At the DFT-r2SCAN level, NaYS₂ (sodium yttrium sulfide) (R-3m) (calculated at 600 K) shows a single-grain lattice thermal conductivity κl (a axis, 100 nm grain) of 2.4 W/m·K, a b-axis lattice thermal conductivity of a single 100 nm grain of 2.4 W/m·K and a lattice contribution to the thermal conductivity along c within one grain of size 100 nm of 0.88 W/m·K.

At the DFT-r2SCAN level, LiSrPO₄ (lithium strontium phosphate) (P6₁) (calculated at 600 K) shows a single-grain lattice thermal conductivity κl (a axis, 100 nm grain) of 1.1 W/m·K, a b-axis lattice thermal conductivity of a single 100 nm grain of 1.1 W/m·K and a lattice contribution to the thermal conductivity along c within one grain of size 100 nm of 1.2 W/m·K.

At the r2SCAN+rVV10 level, Ga2Se3 (I41md) (at 300 K) shows a single-grain lattice thermal conductivity κl (a axis, 100 nm grain) of 1.7 W/m·K, a b-axis lattice thermal conductivity of a single 100 nm grain of 1.7 W/m·K and a lattice contribution to the thermal conductivity along c within one grain of size 100 nm of 1.1 W/m·K.

According to DFT-r2SCAN, BiPO4 (P21/m) (at 600 K) has a single-grain lattice thermal conductivity κl (a axis, 100 nm grain) of 1.4 W/m·K, a b-axis lattice thermal conductivity of a single 100 nm grain of 1.4 W/m·K and a lattice contribution to the thermal conductivity along c within one grain of size 100 nm of 1.8 W/m·K.

At the DFT-r2SCAN level, SrZrSi₂O₇ (C2) (calculated at 600 K) shows a single-grain lattice thermal conductivity κl (a axis, 100 nm grain) of 2.1 W/m·K, a b-axis lattice thermal conductivity of a single 100 nm grain of 1.4 W/m·K and a lattice contribution to the thermal conductivity along c within one grain of size 100 nm of 2.0 W/m·K.

At the r2SCAN+rVV10 level, Ba₃LaBiS₆ (R-3c) (calculated at 600 K) shows a single-grain lattice thermal conductivity κl (a axis, 100 nm grain) of 0.63 W/m·K, a b-axis lattice thermal conductivity of a single 100 nm grain of 0.63 W/m·K and a lattice contribution to the thermal conductivity along c within one grain of size 100 nm of 0.90 W/m·K.

According to DFT-r2SCAN, SbO₂F (C2/c) (calculated at 300 K) has a single-grain lattice thermal conductivity κl (a axis, 100 nm grain) of 11 W/m·K, a b-axis lattice thermal conductivity of a single 100 nm grain of 11 W/m·K and a lattice contribution to the thermal conductivity along c within one grain of size 100 nm of 15 W/m·K.

According to DFT-r2SCAN, Li2MoO3(TeO3) (P21/c) (at 300 K) has a single-grain lattice thermal conductivity κl (a axis, 100 nm grain) of 2.3 W/m·K, a b-axis lattice thermal conductivity of a single 100 nm grain of 1.5 W/m·K and a lattice contribution to the thermal conductivity along c within one grain of size 100 nm of 1.8 W/m·K.

At the r2SCAN+rVV10 level, RhSeF (P3m1) (calculated at 300 K) shows a single-grain lattice thermal conductivity κl (a axis, 100 nm grain) of 17 W/m·K, a b-axis lattice thermal conductivity of a single 100 nm grain of 17 W/m·K and a lattice contribution to the thermal conductivity along c within one grain of size 100 nm of 1.5 W/m·K.

According to r2SCAN+rVV10, 3R-tungsten diselenide (R3m) (calculated at 300 K) has a single-grain lattice thermal conductivity κl (a axis, 100 nm grain) of 23 W/m·K, a b-axis lattice thermal conductivity of a single 100 nm grain of 23 W/m·K and a lattice contribution to the thermal conductivity along c within one grain of size 100 nm of 0.74 W/m·K.

According to DFT-r2SCAN, BaZn₂Si₂O₇ (Cmcm) (calculated at 600 K) has a single-grain lattice thermal conductivity κl (a axis, 100 nm grain) of 1.7 W/m·K, a b-axis lattice thermal conductivity of a single 100 nm grain of 0.99 W/m·K and a lattice contribution to the thermal conductivity along c within one grain of size 100 nm of 1.4 W/m·K.

According to DFT-r2SCAN, ilmenite cadmium metastannate (R-3) (calculated at 600 K) has a single-grain lattice thermal conductivity κl (a axis, 100 nm grain) of 3.1 W/m·K, a b-axis lattice thermal conductivity of a single 100 nm grain of 3.1 W/m·K and a lattice contribution to the thermal conductivity along c within one grain of size 100 nm of 2.2 W/m·K.